Calculated properties

Task: estimate the r2SCAN+U+rVV10 result for O3-NiO2.
Answer: absolute value of the nuclear quadrupole coupling constant of oxygen 2.50 MHz and highest O NQR frequency 0.749 MHz

Q: What does DFT-r2SCAN give for monoclinic celsian BaAl2Si2O8?
A: The convex hull distance ΔE_hull is 0.0 meV/atom, the E_coh per atom is 6.45 eV atom⁻¹ and the volumetric mass density is 3.37 g/cm³.
In experiments on BaAl2Si2O8 (C2/c), the density is 3.37 g/cm³ (celsian, given as specific gravity).

Task: estimate the DFT-r2SCAN result for D0c Pt3Al.
Answer: Fermi-level DOS projected onto Pt 5d orbitals (per eV per Pt atom) 0.56 and Fermi-level DOS projected onto Al 3p orbitals (per eV per Al atom) 0.072

Q: What does DFT-r2SCAN give for rhombohedral Mg3HfFe8 [R3m, No. 160]?
A: The formation energy per atom is 0.06 eV atom⁻¹.

Q: What does r2SCAN shifted to the HSE06 gap give for Sr6BiAl(BO3)6 [R-3]?
A: The long-wavelength index of refraction is 1.78, the electronic part of the relative permittivity (ε_el) is 3.16, the optical constant n at 589 nm is 1.80, the birefringence Δn at long wavelengths is 0.027, the birefringence at 589 nm is 0.029 and the Abbe number (ν_d) is 47.

Task: estimate the DFT-HSE06 result for KCeNpS4 [Imma].
Answer: calculated bandgap 2.09 eV

Task: estimate the DFT-HSE06 result for Rb4FeTeCl12 [P4/mmm].
Answer: max abs(m) in Fe atomic spheres 4.09 μ_B, max abs(m) in Cl atomic spheres 0.11 μ_B and max abs(m) in Te atomic spheres 0.10 μ_B

Q: What does r2SCAN shifted to the HSE06 gap give for orthorhombic Ba4ZnIr2O10 [Cmc2_1, No. 36]?
A: The calculated E_onset − E_g is 0.20 eV, the direct absorption edge (α = 10 μm⁻¹) is 1.32 eV, the direct absorption coefficient at 589 nm is 25 per μm and the photovoltaic efficiency limit of a 0.5 μm film from direct optical transitions is 28.1 %.

Task: estimate the DFT-r2SCAN result for orthorhombic Ni3Zn [Cmmm, No. 65].
Answer: Im ε_inter at ħω = 0.5 eV 66, Im ε_inter at ħω = 0.75 eV 47, Im ε_inter at ħω = 1 eV 43, Im ε_inter at ħω = 1.25 eV 32, Im ε_inter at ħω = 1.5 eV 26 and Im ε_inter at ħω = 2 eV 19

Task: estimate the DFT-r2SCAN result for cubic PdInSb [F-43m, No. 216].
Answer: volume 22.6 Å^3/atom

Q: What does DFT-r2SCAN give for YNb2Mn9 [C2/m]?
A: The largest spin magnetic moment in an atom-centered sphere is 3.54 μ_B.

Task: estimate the DFT-r2SCAN result for monoclinic Sc8FeGa2 [C2/m, No. 12].
Answer: C11 100 GPa, C12 49.7 GPa, C13 51.0 GPa, C22 116 GPa, C23 44.1 GPa and C33 98.8 GPa